| Crystal | Symmetry | Theory | Calculated Eg [eV] |
|---|---|---|---|
| TiPdPb | No. 42 | r2SCAN | 0.16 |